First-principles data

1. bare TiN(100), Si atom (bonded to 4 Cl, and to N of the surface) of intact adsorbed SiCl4, coverage 0.86 per nm²: r²SCAN on r²SCAN+rVV10 geometries (remark: at best metastable, as a reacted form is lower) Q_Bader of Si (ground state) 2.74 e, atoms-in-molecules (AIM) charge on Si with the core vacancy present and its charge counted 1.76 e, adsorbate Bader electron gain in the core-hole state (overstates charge transfer) 1.31
2. bare amorphous InGaZnO4, Si atom (bonded to 4 Cl, and to O of the surface) of intact adsorbed SiCl4, coverage 0.86 per nm²: r²SCAN on r²SCAN+rVV10 geometries (remark: one small patch, and a learned potential made the glass; at best metastable, as a reacted form is lower) Q_Bader of Si (ground state) 2.91 e, atoms-in-molecules (AIM) charge on Si with the core vacancy present and its charge counted 2.27 e, adsorbate Bader electron gain in the core-hole state (overstates charge transfer) 0.32
3. m-HfO₂, Si_{Hf}-Mg_{Hf} associate, charge -2, atom: Si with 4 O at 1.64 to 1.70 Å, part of the defect: DFT-r2SCAN QTAIM atomic charge of Si in the ground state 3.15 e
4. clean (100) surface of silicon with p(2×2) ordering of buckled dimers, surface Si atom (bonded to 3 Si, and to O of the adsorbate; 0.4 Å below the adsorbate-free surface's top heavy atom) beside intact adsorbed HCOOH, 0.85 nm⁻² coverage: r²SCAN on r²SCAN+rVV10 geometries (remark: at best metastable, as a reacted form is lower) Q_Bader of Si (ground state) 0.87 e, atoms-in-molecules (AIM) charge on Si with the core vacancy present and its charge counted -0.26 e
5. AlRu (Pm-3m, no. 221), Si substituting for Al at the (112) antiphase boundary, 1/2[11-1] translation, with the structure then moved off ideal parallel to the fault plane: DFT-r2SCAN Bader charge on Si at the site closest to the fault plane 0.24 e, shortest interatomic distance from Si at the site adjacent to the fault plane (closest site) 2.385 Å, Bader charge of Si far from the fault 0.58 e, Si nearest-neighbour distance far from the fault plane 2.525 Å, ΔV_rel at a site remote from the fault plane -2.3 Å3
6. W (Im-3m, no. 229), silicon on the tungsten sublattice at the γ_us configuration for (110) slip by 1/2[1-11]: DFT-r2SCAN Bader charge on Si at the site closest to the fault plane -0.44 e, shortest interatomic distance from Si at the site adjacent to the fault plane (closest site) 2.673 Å, Bader charge of Si far from the fault -0.40 e, Si nearest-neighbour distance far from the fault plane 2.743 Å, ΔV_rel at a site remote from the fault plane -3.3 Å3
7. β-Si₃N₄, V_{Si}-V_{N} associate, charge -3, on the N site with 3 Si at 1.73 Å, atom: Si with 4 N at 1.61 to 1.79 Å, 2.8 Å from the defect: DFT-r2SCAN (remark: the vacancy's electrons may be shared out unevenly) QTAIM atomic charge of Si in the ground state 3.08 e, shift in the QTAIM atomic charge of Si from its value in the defect-free crystal 0.00 e
8. clean NiSi(010) (Pnma setting, b the shortest axis), surface Si atom (bonded to 4 Ni and Si, and to Si of the adsorbate; 0.1 Å above the adsorbate-free surface's top heavy atom) beside reacted SiF4 (split into F3Si (on Si) and F (on Si)), 0.89 nm⁻² coverage: r²SCAN on r²SCAN+rVV10 geometries (remark: the thin slab distorts; the surface is metastable, as it has a lower form; other products may be lower) Q_Bader of Si (ground state) 0.46 e, atoms-in-molecules (AIM) charge on Si with the core vacancy present and its charge counted -0.83 e
9. silicon interstitial in amorphous TiN, initial guess: largest voids, structure relaxed, mean across sites: DFT-r2SCAN (remark: a learned potential made the glass) Bader charge of Si at the saddle point of the lowest-barrier hop 0.44 e, QTAIM atomic volume of Si at the saddle point of the hop with the smallest migration barrier 13.7 Å3, magnetic moment on Si at the transition state for the lowest-energy-barrier hop 0.0 μ_B, d_min(Si–X), X = any atom, at the lowest-energy-barrier saddle point 1.80 Å
10. clean (100) surface of germanium with p(2×2) ordering of buckled dimers, Si atom (in SiH3; bonded to 3 H, and to Ge of the surface; one of 2 alike) of reacted Si2H6 (split into 2 × SiH3 (on Ge)), 0.78 nm⁻² coverage: r²SCAN on r²SCAN+rVV10 geometries (remark: other products may be lower) Q_Bader of Si (ground state) 2.06 e, atoms-in-molecules (AIM) charge on Si with the core vacancy present and its charge counted 1.09 e, adsorbate Bader electron gain in the core-hole state (overstates charge transfer) 0.70, difference between the highest and lowest initial-state Si 2p3/2 shifts of like atoms 0.19 eV
11. bare (001) surface of C54-TiSi₂, surface Si atom (bonded to 3 Si and 4 Ti, and to O of the adsorbate; level with the adsorbate-free surface's top heavy atom) beside intact adsorbed HCOOH, 0.64 nm⁻² coverage: r²SCAN on r²SCAN+rVV10 geometries (remark: the thin slab distorts; the surface is metastable, as it has a lower form) Q_Bader of Si (ground state) 0.13 e, atoms-in-molecules (AIM) charge on Si with the core vacancy present and its charge counted -0.42 e
12. hydrogen-passivated Si₀.₅Ge₀.₅(100)-2×1 surface (one H on each dimer atom), surface Si atom (bonded to H, Si and Ge, and to Br of the adsorbate; level with the adsorbate-free surface's top heavy atom) beside reacted Br2 (split into Br (on Ge) and Br (on Si)), 0.82 nm⁻² coverage: r²SCAN on r²SCAN+rVV10 geometries (remark: one random arrangement of the alloy; other products may be lower) Q_Bader of Si (ground state) 1.31 e, atoms-in-molecules (AIM) charge on Si with the core vacancy present and its charge counted 0.21 e
13. ZrN (Fm-3m), Si migration by the interstitial mechanism: DFT-r2SCAN silicon Bader net charge in the minimum-energy state -0.62 e, μ(Si) in the lowest-energy state 0.0 μ_B, defect-induced volume change upon relaxation, lowest-energy state 22.5 Å3, shortest Si-N distance in the lowest-energy state 1.72 Å
14. Si-terminated bare CoSi₂(111) surface (outermost trilayer Si-Co-Si), surface Si atom (bonded to 3 Co and 2 Si, and to N of the adsorbate; 0.1 Å above the adsorbate-free surface's top heavy atom; one of 3 alike) beside intact adsorbed Zr(NMe2)4, 0.91 nm⁻² coverage: r²SCAN on r²SCAN+rVV10 geometries Q_Bader of Si (ground state) 0.92 e, atoms-in-molecules (AIM) charge on Si with the core vacancy present and its charge counted 0.07 e
15. Ru(0001), with a quarter layer of O in hcp hollows (2×2), Si atom (bonded to 4 C) of intact adsorbed SiMe4, coverage 0.99 per nm²: r²SCAN on r²SCAN+rVV10 geometries Q_Bader of Si (ground state) 2.78 e
16. 4H-SiC (P63mc), O on C's site, 4H polytype, charge 0, on the C site with 4 Si at 1.89 Å, atom: Si with 1 O at 1.68 Å and 3 C at 1.84 to 1.91 Å, 1.7 Å from the defect: DFT-r2SCAN QTAIM atomic charge of Si in the ground state 2.84 e, shift in the QTAIM atomic charge of Si from its value in the defect-free crystal 0.11 e
17. BN (F-43m), Si on B's site at the intrinsic stacking fault on (111), charge +1: DFT-r2SCAN Bader charge on Si at the site closest to the fault plane 3.22 e, shortest interatomic distance from Si at the site adjacent to the fault plane (closest site) 1.685 Å, Bader charge of Si far from the fault 3.22 e, Si nearest-neighbour distance far from the fault plane 1.68 Å
18. α-cristobalite SiO₂(101) surface with 4.9 single silanol groups per nm², Si atom (in Cl3H2HfO3Si; bonded to 3 O, and to O of the surface) of the adsorbed product of the step Si-O-H* + HfCl4 → Si-O-HfCl3* + HCl (earlier: SiCl4 binds at O-H and loses Cl as HCl, then H2O replaces the grafted group's Cl with OH, releasing HCl (three times)), 0.61 nm⁻² coverage: r²SCAN on r²SCAN+rVV10 geometries (remark: the product may have lower forms) Q_Bader of Si (ground state) 3.22 e, atoms-in-molecules (AIM) charge on Si with the core vacancy present and its charge counted 3.48 e, adsorbate Bader electron gain in the core-hole state (overstates charge transfer) 0.21
19. AlN(10-10) (clean surface), Si atom (in SiH3; bonded to 3 H, and to N of the surface) of reacted SiH4 (split into SiH3 (on N) and H (on Al)), 1.08 nm⁻² coverage: r²SCAN on r²SCAN+rVV10 geometries (remark: other products may be lower) Q_Bader of Si (ground state) 2.71 e, atoms-in-molecules (AIM) charge on Si with the core vacancy present and its charge counted 2.00 e, adsorbate Bader electron gain in the core-hole state (overstates charge transfer) 0.49
20. Mo-site Si in amorphous MoN, unweighted average over sites: DFT-r2SCAN (remark: a learned potential made the glass) net atomic charge of Si from Bader analysis 2.36 e, V_Bader(Si) 6.2 Å3, magnetic moment on Si 0.0 μ_B, nearest-neighbour distance from Si 1.79 Å
21. bare Mo(110), Si atom (in ClSi; bonded to Cl, and to 4 Mo of the surface; one of 2 alike) of reacted Si2Cl6 (split into 2 × ClSi (on Mo) and 4 × Cl (on Mo)), coverage 0.89 per nm²: r²SCAN on r²SCAN+rVV10 geometries (remark: other products may be lower) Q_Bader of Si (ground state) 0.47 e, atoms-in-molecules (AIM) charge on Si with the core vacancy present and its charge counted -0.13 e, adsorbate Bader electron gain in the core-hole state (overstates charge transfer) 1.35, difference between the highest and lowest initial-state Si 2p3/2 shifts of like atoms 0.10 eV
22. sinoite (Si₂N₂O), V_{N}-F_{O} associate, charge -2, atom: Si with 1 F at 1.71 Å, 2 N at 1.89 to 1.91 Å and 2 Si at 2.48 to 2.51 Å, 1.1 Å from the defect: DFT-r2SCAN QTAIM atomic charge of Si in the ground state 1.86 e, shift in the QTAIM atomic charge of Si from its value in the defect-free crystal -1.27 e
23. bare Rh(111) slab, Si atom (in C4H12N2Si; bonded to 2 N, and to 3 Rh of the surface) of reacted SiH2(NMe2)2 (split into C4H12N2Si (on Rh) and 2 × H (on Rh)), 1.01 nm⁻² coverage: r²SCAN on r²SCAN+rVV10 geometries (remark: other products may be lower) Q_Bader of Si (ground state) 2.20 e, atoms-in-molecules (AIM) charge on Si with the core vacancy present and its charge counted 1.42 e, adsorbate Bader electron gain in the core-hole state (overstates charge transfer) 1.51
24. AlNi (Pm-3m, no. 221), Si substituting for Al at the (112) antiphase boundary, one half-crystal displaced by 1/2[11-1] relative to the other: DFT-r2SCAN Bader charge on Si at the site closest to the fault plane -0.23 e, shortest interatomic distance from Si at the site adjacent to the fault plane (closest site) 2.317 Å, Bader charge of Si far from the fault 0.17 e, Si nearest-neighbour distance far from the fault plane 2.401 Å, ΔV_rel at a site remote from the fault plane -2.0 Å3